formula  space group  theory  excess enthalpy over a mechanical mixture of P63mc GaN and P63mc GaAs [meV atom⁻¹]
Ga$_3$As$_2$N  Cmc2$_1$  PW91  111.5